Computed values

r2SCAN run on a-In-Ga-O (cation ratio In:Ga = 1:1), In atom (bonded to 6 O; 3.92 Å from the defect) at two interstitial H from a split H2 (charge 0; as one H on metal and a hydroxyl; the metals nearest to either H are In at 1.8 Å, Ga at 2.3 Å, In at 2.7 Å, In at 2.7 Å and In at 2.8 Å) (remark: not checked against measurements; a learned potential made the glass; with the core hole its sign may differ) finished: In 1s BE shift (initial state only) vs. mean In BE of the defect-free film = 0.21 eV, initial-state contribution to the In 1s binding energy shift, referenced to the same atom with no defect present = 0.00 eV